We ran PBEsol on HSE06 geometries on Mg on Al's site next to Mg on Al's site in alpha-Al2O3 [R-3c] (charge -1, spin 1/2, about C1 symmetry, nucleus: Al with 6 O at 1.83 to 2.01 Å, 1.83 Å from the atom with the most spin) (remark: the isotropic part lacks core polarization) and found that its a_iso(²⁷Al) is -17.8 MHz and its ²⁷Al anisotropic hyperfine constant b (A∥ = a + 2b) is 0.59 MHz.
We ran ωB97M-V//ωB97X-D3(BJ) on the gas-phase dissociative ionization e⁻ + LaCl2(NEt2) → LaCl2⁺ + NEt2 + 2 e⁻ (remark: not checked against measurements) and found that its thermodynamic energy threshold E_thr at 0 K is 9.65 eV.
We ran HSE06 on r²SCAN geometries on a Zn atom (neighbours O at 1.89, 1.98, 2.01 and 2.18 Å; nearest metal Zn at 2.92 Å; 4.2 Å from the defect) at an O vacancy holding one H (charge 0; as H on metal; the missing O was bonded to 2 Ga and 1 Zn; nearest metals Ga at 1.8 Å, Ga at 1.8 Å, Zn at 2.2 Å, Ga at 3.0 Å and Zn at 3.1 Å) in amorphous Ga-Zn oxide (Ga:Zn = 2:1) (remark: not checked against measurements; a learned potential made the glass; the isotropic part lacks core polarization; this form is never the stable one in HSE06) and found that its contact hyperfine coupling to the Zn-67 nucleus is 15.8 MHz, its ⁶⁷Zn hyperfine tensor eigenvalue closest to zero is 15.1 MHz, its intermediate-magnitude ⁶⁷Zn A-tensor principal component is 16.0 MHz and its largest-magnitude ⁶⁷Zn A-tensor principal component is 16.3 MHz.
We ran DFT (r2SCAN) on an O atom (bonded to 3 Ga; 2.66 Å from the defect) at an O vacancy with one H 2.4 Å away (charge -1; as H on metal; the missing O was bonded to 1 Ga and 2 Zn; the metals nearest to the vacant site are Ga at 1.4 Å, Zn at 1.6 Å, Zn at 1.7 Å, Ga at 3.3 Å and Ga at 3.4 Å) in amorphous gallium zinc oxide with an atomic Ga:Zn ratio of 1:1 (remark: such values missed their lab check; a learned potential made the glass; metals trap two of the electrons) and found that its C_Q (e²qQ/h) of ¹⁷O is 5.71 MHz and its ηQ is 0.15.
When the etch step (*O)SiF3 + ClF3(g) → *OClF2 + SiF4(g) (ClF3 breaking the last Si-O back bond; once the site has reacted with 1 HF) on α-quartz SiO2(0001) slab terminated with 9.7 fluorine atoms per nm² (in-plane cell area of 1.44 nm²) is calculated with r²SCAN+rVV10 (remark: the saddle covers only a later part of the step), the Si-F distance at the transition state (a bond that the reaction forms) is 1.64 Å, the O-Cl distance at the transition state (a bond that the reaction forms) is 2.04 Å, the scissile F–Cl bond length in the transition structure is 2.29 angstrom and the scissile Si–O bond length in the transition structure is 2.21 angstrom.
When the A step, running along a close-packed direction and exposing a square microfacet, on Ti-terminated (111) terraces of titanium mononitride [#225] (unreconstructed single-height step, (223) vicinal with 12.0 Å terraces, PBEsol 2nd-most-stable edge at midpoint μ, minimum coordination 3 at Ti, surplus of 0.33 N atoms per period over bulk plus terraces) is calculated with LDA on rescaled PBEsol geometries (remark: such dipoles came out smaller than the few measured ones), the step dipole moment per repeat unit (positive when it reduces the work function) is 0.422 D.
When a Zn atom (bonded to 4 O; 3.47 Å from the defect) at an O vacancy holding two H (charge 0; as two H on metals; the missing O was bonded to 3 In and 1 Zn; nearest metals In at 2.0 Å, Zn at 2.3 Å, In at 2.5 Å, In at 2.5 Å and Zn at 2.6 Å) in amorphous mixed oxide of indium, gallium and zinc in the atomic proportions 2:1:3 is calculated with LAK on r²SCAN geometries (remark: such values missed their lab check; a learned potential made the glass), the ⁶⁷Zn NMR quadrupolar coupling parameter C_Q is 26.1 MHz.
When a normal Si–Si bond plus one extra H atom near the interface of SiO2 with Si0.5Ge0.5(001) pseudomorphically strained to Si (at a depth of 1.6 Å in the Si0.5Ge0.5 from interface 1) is calculated with HISS (remark: one site in one model; its depth differs with its charge; not checked against measurements), the energy required to remove the H atom to a free neutral atom at fixed defect charge 0 is 0.93 eV and the E_bind(H) (isolated-atom reference, exothermic positive, EF = E_CBM of Si0.5Ge0.5) is 1.33 eV.
We ran ωB97X-D3(BJ) on the transition state of the gas-phase ligand exchange SiH2Cl2 + SiH4 → SiH3Cl + SiH3Cl (singlet reaction channel) and found that its forming Si–Cl bond length is 2.47 angstrom and its BO_Mayer(Si–Cl) of the forming bond is 0.51.
When the (010) surface of β (C2/m) Ga2O3 (with water at a chemical potential of -1.5 eV from a free molecule's energy at 0 K, lowest termination found) is calculated with r²SCAN+rVV10 (remark: this method missed its lab check), the surface energy per unit area is 1.52 J/m2.
We ran r²SCAN+rVV10//rev-vdW-DF2 on the reaction 1/2 [RuF5]2(g) + 5/4 SiH4(g) → Ru(s) + 5/4 SiF4(g) + 5/2 H2(g) (remark: this method missed its lab check, putting depositions too far uphill) and found that its ΔG_rxn (200 °C, each gas at 1 bar) is -11.00 eV, its ΔG_rxn (300 °C, each gas at 1 bar) is -11.21 eV and its ΔG_rxn (400 °C, each gas at 1 bar) is -11.43 eV.
When the reaction CH2NHC* → CHNHC* + H* on Co/Si-terminated CoSi2(110) is calculated with optB88-vdW//rev-vdW-DF2 (remark: not checked against measurements), the ΔE of reaction with adsorbates at infinite separation is 0.13 eV.